When the (20-21) surface of RhTc2O6 in P-31m is calculated with r²SCAN, the work function is 5.46 eV.